formula; case; method; remark; result
polar o-Hf0.5Zr0.5O2 co-doped on the cation sublattice with Ba (3.12%) and W (3.12%); zero stress, single Hf15Zr15BaWO64 SQS, single domain, axis 1 ∥ long axis, axis 3 ∥ P (fluorite reference); DFT-PBEsol; not checked against measurements; "elastic modulus C11 313 GPa; elastic modulus C22 361 GPa; elastic modulus C33 340 GPa; elastic modulus C23 126 GPa; elastic modulus C13 95 GPa; elastic modulus C12 129 GPa"
HfO2 in the polar orthorhombic Pca2₁ phase with Y on 12.5% of the cation sublattice, layered by filling adjacent cation planes ⊥ b in turn, and charge-compensating vacancies on 3.12% of O sites; unstressed Hf28Y4O62 supercell, single-domain, long axis labelled 1, positive 3 along the polarization relative to the fluorite parent phase; DFT-r2SCAN; not checked against measurements; "elastic modulus C11 347 GPa; elastic modulus C22 384 GPa; elastic modulus C33 386 GPa; elastic modulus C23 124 GPa; elastic modulus C13 103 GPa; elastic modulus C12 132 GPa"
polar orthorhombic (Pca21) HfO2 with La on 9.38% of the cation sites and V on 9.38% of the cation sites; stress-free, one quasi-random Hf26La3V3O64 cell, single domain, axis 1 the long one and 3 along the polarization as counted from fluorite; r2SCAN+rVV10; "not checked against measurements; the polar phase is strongly distorted"; "elastic modulus C11 165 GPa; elastic modulus C22 311 GPa; elastic modulus C33 330 GPa; elastic modulus C23 112 GPa; elastic modulus C13 49 GPa; elastic modulus C12 64 GPa"
Mg/Ti co-substituted wurtzite GaN with cation-site fractions of 16.7% Mg and 16.7% Ti; (0001) film, biaxial strain ε = +2%, one Ga32Mg8Ti8N48 quasirandom cell, no domain walls; DFT-PBEsol; not checked against measurements; "elastic modulus C11 263 GPa; elastic modulus C12 106 GPa; elastic modulus C13 99 GPa; elastic modulus C33 230 GPa; elastic modulus C44 80 GPa"
polar o-HfO2 co-doped on the cation sublattice with La (6.25%) and W (3.12%); zero stress, single Hf29La2WO64 SQS, single domain, axis 1 ∥ long axis, axis 3 ∥ P (fluorite reference); DFT-r2SCAN; not checked against measurements; "elastic modulus C11 312 GPa; elastic modulus C22 384 GPa; elastic modulus C33 378 GPa; elastic modulus C23 127 GPa; elastic modulus C13 94 GPa; elastic modulus C12 123 GPa"
polar o-Hf0.5Zr0.5O2 co-doped on the cation sublattice with Al (6.25%) and P (6.25%); zero stress, single Hf14Zr14Al2P2O64 SQS, single domain, axis 1 ∥ long axis, axis 3 ∥ P (fluorite reference); DFT-HSE06; not checked against measurements; "elastic modulus C11 234 GPa; elastic modulus C22 319 GPa; elastic modulus C33 333 GPa; elastic modulus C23 124 GPa; elastic modulus C13 79 GPa; elastic modulus C12 86 GPa"
polar Pca2₁ phase of Hf0.75Zr0.25O2 with 12.5 cat.% Y and compensating vacancies on 3.12% of O sites; zero stress, single Hf21Zr7Y4O62 SQS, single domain, axis 1 ∥ long axis, axis 3 ∥ P (fluorite reference); DFT (LDA); not checked against measurements; "elastic modulus C11 362 GPa; elastic modulus C22 393 GPa; elastic modulus C33 396 GPa; elastic modulus C23 142 GPa; elastic modulus C13 133 GPa; elastic modulus C12 160 GPa"